Au₂Zn₄Ga in C2/m / r²SCAN / Au 5d projected DOS at the Fermi level (states/eV per Au atom) 0.056 / Zn 3d projected DOS at the Fermi level (states/eV per Zn atom) 0.006 / Ga 4s projected DOS at the Fermi level (states/eV per Ga atom) 0.081 / Ga 4p projected DOS at the Fermi level (states/eV per Ga atom) 0.42
Ca₄TiSn₃Si₄O₂₀ in P1̄ / r²SCAN / mean Ca Bader volume 12.1 Å^3 / mean Ti Bader volume 6.8 Å^3 / mean Sn Bader volume 9.5 Å^3 / mean Si Bader volume 2.8 Å^3 / mean O Bader volume 14.6 Å^3